Computed values

Within PET-OMat-S (machine-learned potential), La9Co2Sn3 (space group P-3m1) is found to have a Hill-averaged shear modulus G_H of 20.15 GPa, an E_VRH of 51.57 GPa, a C11 of 67.69 GPa, a C12 of 26.20 GPa, a C13 of 23.07 GPa and a C33 of 70.65 GPa.

Ti2C (space group P-3m1, No. 164) was studied in GFN1-xTB (tight binding), where its Hill-averaged shear modulus G_H equals 95.10 GPa, its E_VRH equals 247.3 GPa, its C11 equals 328.8 GPa, its C12 equals 130.5 GPa, its C13 equals 145.4 GPa and its C33 equals 358.9 GPa.

Within MACE-MPA-0 (machine-learned potential), NaCuSe (space group Cmme) (remark: doubtful: it relaxed to a cell whose proportions differ from the given one's by over 8%) is found to have a Hill-averaged shear modulus G_H of 5.01 GPa, an E_VRH of 13.96 GPa, a ν_H of 0.394, a v_L (polycrystal) of 2.819 km/s, a polycrystalline shear wave velocity of 1.179 km/s and a Debye temperature Θ_D from the average sound velocity of 135.0 K.

Within PET-MAD-S 1.6 (machine-learned potential), Mg2SnCdTe4 (space group C2/m, No. 12) is found to have a Hill-averaged shear modulus G_H of 26.17 GPa, an E_VRH of 65.90 GPa, a ν_H of 0.259, a v_L (polycrystal) of 3.732 km/s, a polycrystalline shear wave velocity of 2.128 km/s and a Debye temperature Θ_D from the average sound velocity of 230.9 K.

FeSn4 (space group P4/mcc) was studied in MACE-MPA-0 (machine-learned potential), where its Hill-averaged shear modulus G_H equals 12.49 GPa, its E_VRH equals 33.98 GPa, its C11 equals 53.66 GPa, its C12 equals 24.07 GPa, its C13 equals 37.84 GPa and its C33 equals 69.57 GPa.

Experiment gives CdTe (F-43m) a shear modulus of 14.2 GPa and a Young's modulus of 36.5 GPa (polycrystal, 298 K, hot-pressed). Within optB88-vdW, wurtzite CdTe (space group P63mc) is found to have a Hill-averaged shear modulus G_H of 12.15 GPa, an E_VRH of 32.86 GPa, a C11 of 54.09 GPa, a C12 of 30.94 GPa and a C13 of 25.14 GPa.

SrAg3Al2 (space group P6/mmm, No. 191) was studied in SevenNet-0 (machine-learned potential), where its Hill-averaged shear modulus G_H equals 19.29 GPa, its E_VRH equals 52.25 GPa, its C11 equals 75.06 GPa, its C12 equals 41.09 GPa, its C13 equals 53.99 GPa and its C33 equals 108.6 GPa.

CsKMgPb (space group P2_1/m, No. 11) was studied in DFT (PBEsol), where its Hill-averaged shear modulus G_H equals 6.12 GPa, its E_VRH equals 15.58 GPa, its ν_H equals 0.272, its v_L (polycrystal) equals 2.233 km/s, its polycrystalline shear wave velocity equals 1.250 km/s and its Debye temperature Θ_D from the average sound velocity equals 118.5 K.

Within MACE-MPA-0 (machine-learned potential), RuNi2Cu3 (space group Pm) is found to have a Hill-averaged shear modulus G_H of 75.04 GPa, an E_VRH of 197.1 GPa, a ν_H of 0.313, a v_L (polycrystal) of 5.413 km/s, a polycrystalline shear wave velocity of 2.824 km/s and a Debye temperature Θ_D from the average sound velocity of 410.5 K.

Within r2SCAN+D3(BJ), Sr2TeCl2 (space group P-3m1) (on the lattice of Ca2TeCl2) is found to have a Hill-averaged shear modulus G_H of 21.77 GPa, an E_VRH of 58.81 GPa, a C11 of 86.35 GPa, a C12 of 57.92 GPa and a C13 of 54.91 GPa.

RhCoAl2 (space group Fm-3m) was studied in MACE-MPA-0 (machine-learned potential), where its Hill-averaged shear modulus G_H equals 103.0 GPa, its E_VRH equals 262.3 GPa, its C11 equals 299.9 GPa, its C12 equals 138.4 GPa, its C44 equals 121.3 GPa and its ν_H equals 0.273.

Within MACE-MPA-0 (machine-learned potential), Ti3Fe2Pd (space group P4/mmm) is found to have a Hill-averaged shear modulus G_H of 48.14 GPa, an E_VRH of 130.2 GPa, a C11 of 225.0 GPa, a C12 of 101.5 GPa, a C13 of 129.9 GPa and a C33 of 157.8 GPa.

Within PET-OMat-S (machine-learned potential), Zr2PtIr3Si4 (space group P-4m2, No. 115) (cell parameters taken from Zr2PtNi3Si4) is found to have a Hill-averaged shear modulus G_H of 76.98 GPa, an E_VRH of 214.3 GPa, a C11 of 386.8 GPa, a C12 of 292.3 GPa, a C13 of 290.1 GPa and a C33 of 461.7 GPa.

In the lab, Ca2SiO4 (phase not stated) at ambient pressure shows a Young's modulus of 140 GPa. Within vdW-DF3-opt2, Ca2SiO4 (space group I4/mmm, No. 139) (external pressure of 16 GPa) is found to have a Hill-averaged shear modulus G_H of 129.7 GPa, an E_VRH of 328.9 GPa, a C11 of 395.4 GPa, a C12 of 143.3 GPa and a C13 of 153.6 GPa.

PtHgF6 (space group R-3, No. 148) was studied in DFT (PBEsol), where its Hill-averaged shear modulus G_H equals 11.03 GPa, its E_VRH equals 29.67 GPa, its C11 equals 42.88 GPa, its C12 equals 18.87 GPa and its C13 equals 29.80 GPa.

Ba3Al2Se6 (space group I4/mmm, No. 139) was studied in MACE-MPA-0 (machine-learned potential), where its Hill-averaged shear modulus G_H equals 18.49 GPa, its E_VRH equals 48.25 GPa, its C11 equals 61.41 GPa, its C12 equals 37.46 GPa, its C13 equals 21.98 GPa and its C33 equals 85.28 GPa.

Within PET-OMat-S (machine-learned potential), Nd2Ni4AlSi3 (space group P-4m2, No. 115) is found to have a Hill-averaged shear modulus G_H of 53.85 GPa, an E_VRH of 141.1 GPa, a C11 of 200.3 GPa, a C12 of 63.42 GPa, a C13 of 105.3 GPa and a C33 of 166.6 GPa.

InGa2AlAs4 (space group I-4, No. 82) was studied in MACE-MPA-0 (machine-learned potential), where its Hill-averaged shear modulus G_H equals 26.91 GPa, its E_VRH equals 70.42 GPa, its C11 equals 80.09 GPa, its C12 equals 52.44 GPa, its C13 equals 51.98 GPa and its C33 equals 78.35 GPa.

Pd4AuNiSn4 (space group Pm, No. 6) was studied in DFT (r2SCAN), where its Hill-averaged shear modulus G_H equals 31.63 GPa, its E_VRH equals 87.34 GPa, its ν_H equals 0.381, its v_L (polycrystal) equals 3.998 km/s, its polycrystalline shear wave velocity equals 1.754 km/s and its Debye temperature Θ_D from the average sound velocity equals 222.2 K.

MoMn3Pd12 (space group P4/mmm, No. 123) was studied in SevenNet-0 (machine-learned potential), where its Hill-averaged shear modulus G_H equals 41.41 GPa, its E_VRH equals 111.9 GPa, its C11 equals 157.9 GPa, its C12 equals 110.8 GPa, its C13 equals 109.6 GPa and its C33 equals 149.0 GPa.

When PbTe (Fm-3m) is measured, the Young's modulus is 58 GPa. When PbTe (cubic, Fm-3m) is measured, the shear modulus is 22 GPa (polycrystal, 293 K, isotropic average from single-crystal data). PbTe (space group P6_3/mmc, No. 194) was studied in DFT (PBEsol), where its Hill-averaged shear modulus G_H equals 20.62 GPa, its E_VRH equals 53.32 GPa, its C11 equals 55.05 GPa, its C12 equals 30.27 GPa, its C13 equals 36.80 GPa and its C33 equals 76.66 GPa.

PdAu6Ga (space group I4/mmm, No. 139) was studied in PET-OMat-S (machine-learned potential), where its Hill-averaged shear modulus G_H equals 14.09 GPa, its E_VRH equals 40.81 GPa, its C11 equals 146.2 GPa, its C12 equals 137.4 GPa, its C13 equals 118.9 GPa and its C33 equals 139.1 GPa.

TaNb4W5 (space group P4/mmm, No. 123) was studied in PET-MAD-S 1.6 (machine-learned potential), where its Hill-averaged shear modulus G_H equals 57.95 GPa, its E_VRH equals 155.8 GPa, its C11 equals 240.3 GPa, its C12 equals 129.0 GPa, its C13 equals 129.4 GPa and its C33 equals 240.1 GPa.

BaSmFe2O5 (space group P4/mmm, No. 123) was studied in SevenNet-0 (machine-learned potential), where its Hill-averaged shear modulus G_H equals 43.30 GPa, its E_VRH equals 115.2 GPa, its C11 equals 192.3 GPa, its C12 equals 138.1 GPa, its C13 equals 62.74 GPa and its C33 equals 146.2 GPa.

Zr3CN2 (space group P6_3/mmc, No. 194) was studied in PET-OMat-S (machine-learned potential), where its Hill-averaged shear modulus G_H equals 140.7 GPa, its E_VRH equals 349.3 GPa, its energy relative to the P-6m2 ordering equals -13.78 meV/atom, its ν_H equals 0.242, its v_L (polycrystal) equals 7.702 km/s and its polycrystalline shear wave velocity equals 4.495 km/s.

Sr2Ni4GeP3 (space group Amm2, No. 38) was studied in MACE-MPA-0 (machine-learned potential), where its Hill-averaged shear modulus G_H equals 32.60 GPa, its E_VRH equals 76.62 GPa, its ν_H equals 0.175, its v_L (polycrystal) equals 3.780 km/s, its polycrystalline shear wave velocity equals 2.372 km/s and its Debye temperature Θ_D from the average sound velocity equals 305.5 K.

K2CdZnF6 (space group Fm-3m, No. 225) was studied in optB88-vdW (remark: doubtful: the differences between the cells may be largely numerical noise or rounding), where its Hill-averaged shear modulus G_H equals 26.52 GPa, its E_VRH equals 70.26 GPa, its C11 equals 126.8 GPa, its C12 equals 36.84 GPa and its C44 equals 18.35 GPa.

Within MACE-MPA-0 (machine-learned potential), Hf2PdNi3Al2 (space group P3m1, No. 156) is found to have a Hill-averaged shear modulus G_H of 66.06 GPa, an E_VRH of 174.0 GPa, a C11 of 242.4 GPa, a C12 of 111.6 GPa, a C13 of 106.6 GPa and a C33 of 293.3 GPa.

Within PET-OMat-S (machine-learned potential), Li2PdIn (space group F-43m, No. 216) is found to have a Hill-averaged shear modulus G_H of 17.07 GPa, an E_VRH of 46.55 GPa, a C11 of 64.42 GPa, a C12 of 52.88 GPa, a C44 of 33.90 GPa and a ν_H of 0.363.

Rh3Pt2Ni (space group C2/m, No. 12) was studied in MACE-MPA-0 (machine-learned potential), where its Hill-averaged shear modulus G_H equals 104.7 GPa, its E_VRH equals 275.9 GPa, its ν_H equals 0.318, its v_L (polycrystal) equals 5.162 km/s, its polycrystalline shear wave velocity equals 2.666 km/s and its Debye temperature Θ_D from the average sound velocity equals 366.7 K.

Within SevenNet-0 (machine-learned potential), Sc2W2BC2 (space group P1) is found to have a Hill-averaged shear modulus G_H of 56.30 GPa, an E_VRH of 148.0 GPa, a ν_H of 0.314, a v_L (polycrystal) of 4.949 km/s, a polycrystalline shear wave velocity of 2.577 km/s and a Debye temperature Θ_D from the average sound velocity of 358.1 K.

Cd2HgS2Te (space group Cm, No. 8) was studied in PET-MAD-S 1.6 (machine-learned potential), where its Hill-averaged shear modulus G_H equals 12.10 GPa, its E_VRH equals 33.56 GPa, its ν_H equals 0.386, its v_L (polycrystal) equals 3.305 km/s, its polycrystalline shear wave velocity equals 1.423 km/s and its Debye temperature Θ_D from the average sound velocity equals 156.6 K.